DFT results

r²SCAN+rVV10 on rev-vdW-DF2 geometries gives an ordered monolayer of the alcohol C12H26O (R-OH → RO* + ½ H2, R = dodecyl) on bare Cu(111) (5.21 molecules per nm², 2 per cell) (remark: this kind of calculation missed its lab check; such changes were mostly too negative) a ΔΦ of -1.61 eV.